Calculated properties

Calculations on F-doped amorphous In-Ga-O (one F_O, In:Ga = 2:1) (averaged over 3 sites where the replaced O was coordinated by 2 In and 2 Ga) with HSE06 (remark: a learned potential made the glass; not checked against measurements; the sites that gave a value needn't be typical; some of the neutral vacancies are shallow in r2SCAN, and may ionise in a larger cell) yield a Fermi level, counted upwards from the conduction band minimum, at which the ion takes two electrons and parts into a neutral O vacancy and a distant ion (charge +1) of 0.85 eV.

With HISS, we obtain for Cl on O's site in amorphous InGaZnO4 of low density (4.75 g/cm³) (at an O site originally bonded to Zn at 1.95 Å, Zn at 2.00 Å, Zn at 2.05 Å, In at 2.06 Å) (remark: a learned potential made the glass; not checked against measurements; one site in one model; includes a lasting rearrangement of the glass) a Fermi level, counted upwards from the conduction band minimum, at which the ion takes two electrons and parts into a neutral O vacancy and a distant ion (charge +1) of -0.02 eV.